We ran Meep, on r2SCAN on tetragonal CsAu<sub>4</sub>Bi<sub>4</sub> intermetallic (P4<sub>2</sub>/nmc, tetragonal) (gap: HSE06) and found that its mask's difference in best focus between two pitches is 13.2 nm and its contrast of the mask's dense lines is 94.0 %.
We ran an index that was given by hand on hexagonal calcium gadolinium palladium arsenide (CaGdPd<sub>2</sub>As<sub>2</sub>) (P6<sub>3</sub>/mmc, hexagonal) (gap: HSE06) (remark: with an index that was given by hand) and found that its mask's difference in best focus between two pitches is 7.0 nm, its thickness for an optical density of 3 at 193 nm is 69 nm, its contrast of the mask's dense lines is 96.3 %, its film's refractive index n at 193 nm is 1.55 and its film's extinction coefficient k at 193 nm is 1.58.
We ran Meep, on r2SCAN on Rh2Se3 (Pbcn) (gap: HSE06) and found that its mask's difference in best focus between two pitches is 6.7 nm and its contrast of the mask's dense lines is 98.4 %.
We ran Meep, on r2SCAN on hexagonal Ni<sub>6</sub>Si<sub>2</sub>B (P-62m, hexagonal) (gap: HSE06) and found that its mask's difference in best focus between two pitches is 5.7 nm and its contrast of the mask's dense lines is 96.4 %.
When tetragonal calcium cobalt ruthenium silicide (Ca<sub>2</sub>CoRu<sub>3</sub>Si<sub>4</sub>) (P-4m2, tetragonal) (gap: HSE06) is calculated with Meep, on r2SCAN, the mask's difference in best focus between two pitches is 5.8 nm and the contrast of the mask's dense lines is 98.2 %.
When Mg2PtSi (P63/mmc) (gap: HSE06) is calculated with an index that was given by hand (remark: with an index that was given by hand), the mask's difference in best focus between two pitches is 12.5 nm, the thickness for an optical density of 3 at 193 nm is 63 nm, the contrast of the mask's dense lines is 93.5 %, the film's refractive index n at 193 nm is 1.08 and the film's extinction coefficient k at 193 nm is 1.79.
We ran Meep, on r2SCAN on cubic Co<sub>21</sub>B<sub>6</sub>Sb<sub>2</sub> (Fm-3m, cubic) (gap: HSE06) and found that its mask's difference in best focus between two pitches is 6.2 nm and its contrast of the mask's dense lines is 95.7 %.
When orthorhombic In<sub>2</sub>Pb<sub>3</sub>Bi<sub>2</sub> intermetallic (Pnnm, orthorhombic) (gap: HSE06) is calculated with an index that was given by hand (remark: with an index that was given by hand), the mask's difference in best focus between two pitches is 20.4 nm, the thickness for an optical density of 3 at 193 nm is 65 nm, the contrast of the mask's dense lines is 94.5 %, the film's refractive index n at 193 nm is 0.30 and the film's extinction coefficient k at 193 nm is 1.86.
When monoclinic gallium ruthenium oxide (GaRuO<sub>4</sub>) (P2<sub>1</sub>/c, monoclinic) (gap: HSE06) is calculated with Meep, on r2SCAN with the gap of HSE06, the mask's difference in best focus between two pitches is 12.8 nm and the contrast of the mask's dense lines is 100 %.
We ran Meep, on r2SCAN+rVV10 with the gap of HSE06 on stannite copper cadmium germanium selenide (I-42m, tetragonal) (gap: HSE06) and found that its mask's difference in best focus between two pitches is 6.1 nm and its contrast of the mask's dense lines is 98.5 %.
We ran Meep, on r2SCAN on tetragonal Ta<sub>4</sub>FeGa intermetallic (P4/mcc, tetragonal) (gap: HSE06) and found that its mask's difference in best focus between two pitches is 5.4 nm and its contrast of the mask's dense lines is 95.1 %.
When tetragonal Co<sub>4</sub>Ca<sub>2</sub>Ge<sub>3</sub>P (P4mm, tetragonal) (gap: HSE06) is calculated with Meep, on r2SCAN+rVV10, the mask's difference in best focus between two pitches is 5.6 nm and the contrast of the mask's dense lines is 97.6 %.
When tetragonal PrMgPb intermetallic (I4/mmm, tetragonal) (gap: HSE06) is calculated with Meep, on r2SCAN, the mask's difference in best focus between two pitches is 16.1 nm and the contrast of the mask's dense lines is 92.4 %.
When orthorhombic strontium palladium arsenide (Sr<sub>3</sub>Pd<sub>2</sub>As<sub>3</sub>) (Cmcm, orthorhombic) (gap: HSE06) is calculated with Meep, on r2SCAN, the mask's difference in best focus between two pitches is 6.9 nm and the contrast of the mask's dense lines is 96.6 %.
When orthorhombic barium magnesium iridium germanide (Ba<sub>2</sub>MgIr<sub>4</sub>Ge<sub>4</sub>) (Cmcm, orthorhombic) (gap: HSE06) is calculated with an index that was given by hand (remark: with an index that was given by hand), the mask's difference in best focus between two pitches is 9.1 nm, the thickness for an optical density of 3 at 193 nm is 56 nm, the contrast of the mask's dense lines is 94.0 %, the film's refractive index n at 193 nm is 1.41 and the film's extinction coefficient k at 193 nm is 1.95.
We ran Meep, on r2SCAN on orthorhombic HfBi intermetallic (Cmcm, orthorhombic) (gap: HSE06) and found that its mask's difference in best focus between two pitches is 9.4 nm and its contrast of the mask's dense lines is 92.0 %.